Simulation summary

Task: estimate the DFT-HSE06 result for the (110) facet of Ag4SbSn (space group No. 123) (7.8 Å film).
Answer: WF 4.47 eV

Task: estimate the DFT-PBEsol result for the (100) facet of BaEu2NiO5 (space group No. 71) (7.5 Å film).
Answer: WF 3.25 eV